DFT results

| formula | symmetry | system | method | remark | result | experiment |
|---|---|---|---|---|---|---|
| K2PdC2 | P-3m1 | (11-20) surface, 10.4 Å film | DFT-PBE | - | electron affinity 1.5 eV | - |
| PdNi5 (100) surface | C2/m, #12 | film 18.6 angstroms in thickness | DFT-PBE | - | mean distance to the nearest neighbour 2.491 Å; distance between the film's outermost nuclei 16.65 Å; shortest distance between two atoms 2.444 Å | - |
| Sn3SeTe2 (10-10) surface | P-3m1, #164 | film 3.8 angstroms in thickness | DFT-HSE06 | doubtful | work function 4.3 eV | - |
| delafossite AgGaO2 (11-20) surface | R-3m, #166 | film 6.0 angstroms in thickness | HSE06@PBE | - | calculated band gap 2.1 eV | bulk AgGaO2 (α, delafossite, R-3m): band gap 2.38 eV |
| Ga2Se3 | P6_122, #178 | - | DFT-PBEsol | - | lattice constant a 6.687 Å; lattice constant c 19.15 Å; density 5.057 g/cm³; mean distance to the nearest neighbour 2.402 Å; shortest distance between two atoms 2.369 Å | - |
| TlBiS2 | R-3m, #166 | point defect P_S, 25% P doping, +1.5% biaxial strain in the (0001) plane | DFT (LDA) | - | calculated widest gap near the Fermi level 0.231 eV; calculated gap between filled and empty levels 0.000 eV | undoped TlBiS2 (R-3m): band gap 0.4 eV |
| AuCu3-type YIn3 | Pm-3m | neutral Y-on-In antisite, 32-atom cell | DFT-r2SCAN | - | mean outward shift of the defect site's first shell of neighbours 0.025 Å; largest shift of a host atom 0.136 Å | - |
| Ni2B | I4/mcm | (101) surface, 4.9 Å film | PBE+rVV10L | doubtful | density of states within about 0.2 eV of the Fermi level 0.549 states/eV per atom | - |
| AlCu (110) surface | P4/mmm, #123 | film 3.9 angstroms in thickness | DFT-PBE | - | density of states within about 0.2 eV of the Fermi level 0.372 states/eV per atom | - |
| Cd2Al3GaS8 | C2 | - | WC | doubtful | hole mass (harmonic mean over directions) 2.043 m_e | - |
| 3R-MoSSe | - | two-dimensional crystal, N = 3 layers | DFT-HSE06 | - | calculated smallest direct gap 1.136 eV | - |
| BaIr2P2 (101) surface | I4/mmm, #139 | film 7.5 angstroms in thickness | DFT-PBE | - | density of states within about 0.2 eV of the Fermi level 0.264 states/eV per atom | - |
| rutile HfO2 (110) surface | - | film 13.8 angstroms in thickness | MACE-MPA-0 (machine-learned potential) | - | surface energy 0.9 J/m² | - |
| GeSnSSe | R3m, #160 | - | DFT-PBEsol | - | lattice constant a 3.980 Å; lattice constant c 19.93 Å; density 5.509 g/cm³; mean distance to the nearest neighbour 2.725 Å; shortest distance between two atoms 2.701 Å | - |
| NiO | - | (001) film, about 10 Å thick, with Cu for the outermost Ni | DFT (LDA) | doubtful | work function 4.8 eV | - |
| LaRu2Si2 (100) surface | I4/mmm, #139 | film 6.3 angstroms in thickness | DFT-PBE | - | work function 4.1 eV | - |
| MgO | F-43m | (110) surface, 11.2 Å film | DFT-PBE | doubtful: it includes the strain energy of another functional's geometry | surface energy 1.4 J/m² | MgO (Fm-3m): surface energy 1.2 J/m² (experimental) |
| Li2NbBiO6 | R-3, #148 | - | DFT-PBEsol | - | bulk modulus 127 GPa | - |
| rutile VO2 | P4_2/mnm, #136 | point defect Hf_V, 1 out of 8 | DFT-PBE | - | lattice constant a 4.615 Å; lattice constant c 2.901 Å; mean distance from the doped site to its 6 nearest neighbours 2.074 Å; change in volume per atom 3.620 % | - |
| WTe2 | Pmn21 | sheet, 1 layer | PBE+D3(BJ) | - | mean distance to the nearest neighbour 2.748 Å; height between the outermost atoms 4.197 Å; lattice constant a 3.452 Å; lattice constant b 6.265 Å | - |
| Th3Si2 (101) surface | P4/mbm, #127 | film 7.3 angstroms in thickness | DFT-PBEsol | - | density of states within about 0.2 eV of the Fermi level 0.927 states/eV per atom | - |
| ZrGeO4 (001) surface | I4_1/a, #88 | film 10.7 angstroms in thickness | rigid-ion Morse (force field) | - | surface energy 1.4 J/m² | - |
| YTeCl | P6_3mc, #186 | - | rSCAN | doubtful: it includes the strain energy of another functional's geometry | formation energy -2.0 eV per atom | - |
| Mo3ReS8 | Cm | sheet, 1 layer | PBE+D3(BJ) | - | cleavage energy 0.5 J/m² | - |